DFT results

- bixbyite In2O3, Mg at the In position neighboring a vacancy on the In sublattice, lowest-energy configuration for each charge state: HSE06 hybrid DFT (remark: not checked against measurements) relaxation volume ΔV_rel of the -1 charge state, Fermi energy at the valence band edge -1.4 Å³, ΔV_rel (q = -1, EF = EC) -7.3 Å³
- the gas-phase abstraction IrCl(CO)3 + SiH3 → Ir(CO)3 + SiH3Cl: r2SCAN-D4//ωB97X-D3(BJ) (remark: the same calculation in ωB97M-V missed its lab check on activation energies; the saddle lies below the separated products; strong spin-orbit coupling is left out) enthalpy of activation at 298 K (doublet pathway, from separated reactants) -68.5 kJ/mol
- aqueous oxidation of the Si-H bond of Si-H on the dimer of a nine-atom cage cut from Si(100) and capped with H (a cluster model of silicon) by ClO⁻, 3 additional explicit water molecules, 1 M etchant, stepwise oxidation: ωB97M-V/SMD//B3LYP-D4 (remark: this method missed its lab check; only the oxidant's O transfer was searched, and its Cl transfer may be much faster) Gibbs free energy of activation ΔG‡ at 25 °C for the greatest climb from the reactants or any previously reached minimum 89.5 kJ/mol, log10 of the per-bond transition state theory rate in s⁻¹ at 25 °C in 1 M etchant -2.9, log k2 (Eyring, per bond, k2 in M⁻¹ s⁻¹, 25 °C, infinite dilution) -2.9
- gaseous Zr(tBu)(OMe)3⁻, doublet, anion of: (tert-butyl)trimethoxozirconium: ωB97X-D3(BJ) (remark: the ion is at best metastable) Hirshfeld charge q(Zr) 0.48 e, Hirshfeld charge q(tBu) -0.41 e, net Hirshfeld charge per methoxo group -0.36 e, Hirshfeld Nα − Nβ for the Zr atom 0.79, Hirshfeld α−β population summed over the C(CH3)3 ligand 0.06, lowest net spin population on one methoxy moiety from Hirshfeld partitioning 0.03
- single Bi adatom at an A step (with a square microfacet) of Co(0001): transition-state theory on r2SCAN+rVV10 with RPBE's prefactor (remark: this method missed its lab check on barriers) Γ_hop per path for step descent at 25 °C 0.50 s⁻¹, Γ_hop per path for step descent at 100 °C 140 s⁻¹, Γ_hop per path for step descent at 250 °C 86000 s⁻¹, Γ_hop per path for step descent at 400 °C 3e+06 s⁻¹
- amorphous In-Zn-O with In:Zn = 1:3, Zn atom (bonded to 4 O; 3.98 Å from the defect) at interstitial H (charge +1; as a hydroxyl; nearest metals Zn at 2.3 Å, Zn at 2.4 Å, In at 2.6 Å, In at 2.8 Å and In at 2.9 Å): HSE06 on r2SCAN geometries (remark: such values missed their lab check; a learned potential made the glass) ⁶⁷Zn NMR quadrupolar coupling parameter C_Q 24.5 MHz
- 4H-SiC, Be at the Si position neighboring Ge at the Si position, 4H polytype, charge -2, on the Si site with 4 C at 1.89 to 1.90 Å, atom: Ge with 4 C at 1.91 to 1.98 Å, part of the defect: r2SCAN meta-GGA ground-state partial charge on germanium from Bader analysis 1.49 e
- ZrHfO4 in Pc, monoclinic, Y at the Hf position neighboring Y at the Zr position, polar orthorhombic phase, Hf and Zr in alternate (001) planes, charge -1, spin 1/2, about C1 symmetry, nucleus: Hf with 7 O at 2.05 to 2.21 Å, 2.16 Å from the atom with the most spin: PBEsol on HSE06 geometries (remark: this charge is never the stable one) Voronoi atomic spin population ρ -0.011 electrons